Computed values

## polar orthorhombic (Pca21) Hf0.5Zr0.5O2 with Ba on 6.25% of the cation sites and compensating vacancies on 3.12% of the O sites, clamped to the polar phase's (111) plane at -2% biaxial strain, in its own lowest orientation, one quasi-random Hf15Zr15Ba2O62 cell
r²SCAN+rVV10 results
effective CN of Ba: 6.8
mean interatomic distance from Ba to its bonded neighbors: 2.591 angstrom
effective CN of Hf: 6.6
mean interatomic distance from Hf to its bonded neighbors: 2.112 angstrom
effective CN of Zr: 6.4
mean interatomic distance from Zr to its bonded neighbors: 2.125 angstrom

## perovskite-phase BaZrO₃ with 2 neodymium substituted for barium and 1 barium vacancy for every 8 formula units, lowest arrangement found, stress-free, space group Pmm2
r²SCAN+rVV10 results
remark: not checked against measurements
effective coordination number (ECN) of barium: 10.6
greatest distance of any Ba atom from its ideal site: 0.14 angstrom
⟨Zr–X⟩ bond length: 2.098 angstrom
shortest Zr–ligand distance: 2.048 angstrom
effective coordination number (ECN) of zirconium: 5.9
greatest distance of any Zr atom from its ideal site: 0.08 angstrom

## monoclinic (P21/c) HfO2 with Ba on 6.25% of the cation sites and compensating vacancies on 3.12% of the O sites, clamped to the polar phase's (111) plane at +2% biaxial strain, in its own lowest orientation, one quasi-random Hf30Ba2O62 cell
r²SCAN+rVV10 results
remark: the monoclinic phase is strongly distorted
effective CN of Ba: 7.0
mean interatomic distance from Ba to its bonded neighbors: 2.668 angstrom
effective CN of Hf: 5.9
mean interatomic distance from Hf to its bonded neighbors: 2.106 angstrom
effective CN of O: 3.0
mean interatomic distance from O to its bonded neighbors: 2.109 angstrom